Compound, Symmetry, System, Theory, W_ad on Cu(001) (r²SCAN+rVV10) [J m⁻²]
DyCo2Si2, I4/mmm, partner: Cu(001), r2SCAN+rVV10, 3.00